{"compound": "V7Fe17Ga8", "space_group": "I4mm", "system": "double counting: fixed, bands: r2scan, kelvin: 600", "method": "r2SCAN+DMFT at 600 K with a fixed double counting", "remark": "sensitive to the assumed scattering", "paramagnetic-state power factor at 600 K from dynamical mean-field theory [μW/(cm K²)]": 0.5}
{"compound": "FePd4", "space_group": "I4/m", "method": "r2SCAN+DMFT at 600 K with a fixed double counting", "remark": "sensitive to the assumed scattering", "paramagnetic-state power factor at 600 K from dynamical mean-field theory [μW/(cm K²)]": 3.2}
{"compound": "Mg2MnCu3Sb2As", "space_group": "Imm2", "system": "double counting: fixed, bands: r2scan, kelvin: 600", "method": "r2SCAN+DMFT at 600 K with a fixed double counting", "remark": "sensitive to the assumed scattering", "paramagnetic-state power factor at 600 K from dynamical mean-field theory [μW/(cm K²)]": 13.5}
{"compound": "Sr2NiRh3O8", "space_group": "R-3m", "system": "double counting: following, bands: r2scan, kelvin: 600", "method": "r2SCAN+DMFT at 600 K", "remark": "with mostly assumed scattering", "paramagnetic-state power factor at 600 K from dynamical mean-field theory [μW/(cm K²)]": 2.4, "paramagnetic DMFT electronic thermal conductivity at 600 K [W/(m K)]": 0.8}
{"compound": "Ti6MnFe14Si7", "space_group": "R-3", "system": "double counting: fixed, bands: r2scan, kelvin: 600", "method": "r2SCAN+DMFT at 600 K with a fixed double counting", "remark": "sensitive to the assumed scattering", "paramagnetic-state power factor at 600 K from dynamical mean-field theory [μW/(cm K²)]": 9.5}
{"compound": "V7Fe17Ga4Al4", "space_group": "I4/mmm", "system": "double counting: fixed, bands: r2scan, kelvin: 600", "method": "r2SCAN+DMFT at 600 K with a fixed double counting", "remark": "sensitive to the assumed scattering", "paramagnetic-state power factor at 600 K from dynamical mean-field theory [μW/(cm K²)]": 5.7}
{"compound": "Mg2MnTi3O8", "space_group": "R3m", "system": "double counting: following, bands: pbesol, kelvin: 600", "method": "PBEsol+DMFT at 600 K", "remark": "with mostly assumed scattering", "paramagnetic-state power factor at 600 K from dynamical mean-field theory [μW/(cm K²)]": 8.1, "paramagnetic DMFT electronic thermal conductivity at 600 K [W/(m K)]": 3.1}
{"compound": "MnGe5Te6Se", "space_group": "R3m", "system": "u: 8.5, double counting: fixed, bands: r2scan, kelvin: 600", "method": "r2SCAN+DMFT at 600 K with U = 8.5 eV and a fixed double counting", "remark": "with mostly assumed scattering", "paramagnetic-state power factor at 600 K from dynamical mean-field theory [μW/(cm K²)]": 3.7, "paramagnetic DMFT electronic thermal conductivity at 600 K [W/(m K)]": 8.3}